Simulation summary

| Crystal | Space group | System | Theory | Remark | Result |
|---|---|---|---|---|---|
| 4H-SiC (space group P6₃mc) with 1.56% of the C atoms replaced by Cd (7.6×10²⁰ cm⁻³) | - | periodic array of neutral dopants, site beside 4 Si (hexagonal), at the undoped r2SCAN lattice, site symmetry 3m | r2SCAN meta-GGA | not checked against measurements | average linear lattice strain if the cell were allowed to relax 0.515 %; stress-free strain along c 0.695 %; in-plane lattice strain (⊥ c) on relaxing the cell 0.425 %; ratio of linear lattice strain to dopant concentration, ε/N 6.81 Å³; computed change in Eg due only to the lattice strain from the dopants -0.013 eV |
| gas-phase ligand exchange MoOCl3 + (CH3)3CNH2 → MoO((CH3)3CNH)Cl2 + HCl | - | - | transition-state theory with Eckart tunneling on PW6B95-D3(BJ)//ωB97X-D3(BJ) | the same calculation in ωB97M-V missed its lab check on rates; the pair may be trapped as a complex | log10 k at 100 °C (high-pressure limit, k in cm³ molecule⁻¹ s⁻¹) -19.2; log10 k at 200 °C (high-pressure limit, k in cm³ molecule⁻¹ s⁻¹) -18.5; log10 k at 300 °C (high-pressure limit, k in cm³ molecule⁻¹ s⁻¹) -18.0; log10 k at 400 °C (high-pressure limit, k in cm³ molecule⁻¹ s⁻¹) -17.6 |
| β-gallium oxide | C2/m | (Ge(Ga)–C(O)) defect complex, in its lowest form at each charge | DD-r²SCAN | not checked against measurements | min eig(Pij), elastic dipole tensor, q = -1, EF − E_VBM = 0 (positive for expansion) 7.0 eV; second-largest principal value of the elastic dipole tensor Pij at q = -1 with the Fermi level at the valence band edge (positive sign for expansion) 8.9 eV; highest elastic dipole principal value for the defect with charge -1, Fermi level at the top of the valence band (expansion positive) 11.4 eV |
| reaction Ru(PhEt)* → Ru(cyclo[C(CHCH3)CHCHCHCHCH])* + H* on Ru(0001) | - | PhEt: ethylbenzene | harmonic transition-state theory on rev-vdW-DF2 | this method missed its lab check on barriers; an adsorbate's ring lies on the surface, and has nearly left its metal | log10 of the reverse rate coefficient in s⁻¹ per surface site at 300 °C, for unit coverages of the reacting species 1.4 |
| gas-phase formation of MoO(CH3S)Cl3 and HCl from MoOCl4 and CH3SH by protonolysis | - | - | transition-state theory with Eckart tunneling on ωB97M-V//ωB97X-D3(BJ) | this method missed its lab check on rates | log10 P_rxn (per collision, T = 100 °C, high-pressure limit) -7.6; log10 P_rxn (per collision, T = 200 °C, high-pressure limit) -7.1; log10 P_rxn (per collision, T = 300 °C, high-pressure limit) -6.8; log10 P_rxn (per collision, T = 400 °C, high-pressure limit) -6.5 |
| V_O carrying 2 extra H atoms near the amorphous Al2O3/orthorhombic Hf0.5Zr0.5O2(100) interface | - | 0.0 Å into the amorphous Al2O3 from interface 1 | HSE06 hybrid DFT | one site in one model; a metastable level; the passivant doesn't stay bonded at the defect; its depth differs with its charge; this method missed its lab check | trap level Et(+3/+2) referenced to EV of orthorhombic Hf0.5Zr0.5O2 1.50 eV |
| α-Al2O3 | R-3c | Ca on Al's site next to a vacancy of O, charge 0, spin 1/2, about C1 symmetry, nucleus: O with 4 Al at 1.87 to 2.04 Å, 1.95 Å from the atom with the most spin | PBEsol on HSE06 geometries | - | isotropic hyperfine parameter a for ¹⁷O -19.8 MHz; electron–nuclear dipolar coupling constant T for ¹⁷O (A∥ = A_iso + 2T) -4.18 MHz; electric quadrupole interaction constant eQV_zz/h of O-17 1.38 MHz; spin-up minus spin-down electron count in the atom's Voronoi cell 0.033 electrons |
| palladium silicide | P-62m | vacancy-mediated migration of Ti, on Pd's site, paired with a vacancy of Pd | optB86b-vdW on r²SCAN geometries | - | local magnetic moment on Ti in the transition state 0 Bohr magnetons |
| Si-O bond breaking by HF(aq) in SiO2 modeled as a Si(OH)F2-OSiH3 cluster | - | 4 further explicit waters, etchant at 1 mol/L, associative path | LC-ωPBE-D3(BJ)/SMD//B3LYP-D4 | this method missed its lab check; the change with temperature is unreliable | log10(k_Eyring/s⁻¹) per bond at 80 °C with 1 mol/L etchant 4.9 |
| amorphous indium gallium zinc oxide with an atomic ratio of In:Ga:Zn = 3:1:2 | - | O atom (bonded to 3 In and 2 Zn; 3.73 Å from the defect) at interstitial H (charge -1; as a hydroxyl; nearest metals Zn at 2.6 Å, In at 2.8 Å, Ga at 2.8 Å, In at 2.8 Å and Zn at 2.9 Å) | HSE06 on r²SCAN geometries | such values missed their lab check; a learned potential made the glass; it may ionize in a larger cell; metals trap two of the electrons, and in HSE06 such forms are almost never as stable as charge +1 | ¹⁷O quadrupolar coupling constant C_Q 2.33 MHz |
| fcc Cu with interstitial H at its Σ5 (310)[001] symmetric tilt grain boundary | - | one H atom per 0.20 nm² of boundary, pulled along its normal at 0 K with the lateral lattice held, 40-site bicrystal 3.6 Å across at its narrowest with boundaries 12 Å apart | DFT (PBEsol) | not checked against measurements; too small to tell from the scatter between runs | relative difference in ideal tensile strength (segregated minus clean boundary) -7.3 % |
| α-cristobalite SiO2(101) with a single-silanol density of 4.9 nm⁻² | - | band of the O-H stretch of weakly hydrogen-bonded OH bonded to Si (the higher in wavenumber of 2 such; one mode per cell) at the reacting site before the step O-HfBr3* + NH3 → O-HfBr2(NH2)* + HBr (earlier: HfBr4 binds at O-H and loses Br as HBr), 1.6 nm² cell | DFT (PBEsol) | not checked against measurements | IIR per cell (E ⊥ surface) 1.2 km/mol |